Simulation summary

| Formula | Symmetry | Case | Theory | Remark | Defect formation enthalpy ΔHf [eV] |
|---|---|---|---|---|---|
| PtIn5 | I4/mcm | neutral Pt vacancy, 24-atom cell, Pt-rich | DFT-r2SCAN | doubtful | 1.98 |
| La2Rh4Ga3Al | P-4m2 | neutral Rh vacancy (site 3 of 3), 30-atom cell, from the pure elements | r2SCAN+D3(BJ)-ATM | - | 2.05 |
| Mg2 S4 Se1 Zn3 | #44 | neutral Zn-on-S antisite (site 4 of 4), 30-atom supercell, referenced to the pure elements | SevenNet-0 (machine-learned potential) | - | 3.75 |
| ZrTiPd2Cu2Al2 | P-4m2 | neutral Cu-on-Ti antisite, 32-atom cell, from the pure elements | DFT-r2SCAN | - | 1.61 |
| Au2 Br1 I1 | #67 | neutral I-on-Br antisite, 32-atom supercell, referenced to the pure elements | HSE06+D3(BJ) | doubtful: it includes the strain energy of another functional's geometry | -0.13 |
| yttrium iridium platinum silicide Y2Ir3PtSi4 | #115 | neutral Pt-on-Si antisite (site 3 of 3), 30-atom supercell, referenced to the pure elements | DFT-PBEsol | - | 2.19 |
| francium silver gold chloride Fr2AgAuCl6 | #139 | neutral Ag self-interstitial, 30-atom supercell, referenced to the pure elements | DFT-r2SCAN | - | 0.69 |
| titanium tantalum niobium carbide TiTaNb2C3 | #160 | neutral Ta-on-Ti antisite, 28-atom supercell, referenced to the pure elements | DFT-HSE06 | doubtful: it includes the strain energy of another functional's geometry | 0.23 |
| Fe6PdNi5 | Cmmm | neutral Fe vacancy (next to 4 Fe, 6 Ni and 2 Pd), 36-atom cell, from the pure elements | MACE-MPA-0 (machine-learned potential) | - | 1.41 |
| Ca2PdAu3In2 intermetallic | #156 | neutral Au-site vacancy (next to 3 Au, 4 Ca, 3 In and 1 Pd), 32-atom supercell, referenced to the pure elements | rMS-RPBEl | doubtful: it includes the strain energy of another functional's geometry | 0.95 |
| Ti2Ir2Co2GaAl | P-4m2 | neutral Al-on-Ga antisite, 32-atom cell, from the pure elements | DFT-PBEsol | - | -0.61 |
| tantalum niobium tungsten carbide Ta6NbWC8 | #71 | neutral Ta-site vacancy (site 3 of 3), 32-atom supercell, referenced to the pure elements | TM | doubtful: it includes the strain energy of another functional's geometry | 4.43 |